Calculated properties

crystal	space group	case	theory	remark	result
hexagonal TaZn3	P6_3/mmc	Mn dopant on a Ta site (Mn_Ta) (site 2 of 2), 1 out of 12	vdW-DF2	doubtful: it includes the strain energy of another functional's geometry	ΔE_sub 0.30 eV
tetragonal CaAg2GeSi	I4mm	neutral antisite Si on the Ge sublattice (Si_Ge), 25 atoms per supercell	HSE	-	DOS near EF (about ±0.4 eV) 0.265 states/eV per atom